DFT-r2SCAN predicts that gallium ruthenium oxide (Ga₂RuO₅) (P2/m, monoclinic) has a volumetric mass density of 5.98 g/cm3, an energy above the lowest-energy combination of other phases of 46 meV/atom and a cohesive energy Ec of 4.98 eV/atom. DFT-r2SCAN gives manganese gallium phosphide (Mn₂Ga₆P) (Cmm2, orthorhombic) a maximum magnetic moment on an individual atom of 3.78 μ_B, a net magnetization of 0.01 T and a modulus of the electron spin polarization P(EF) of 0.00 %.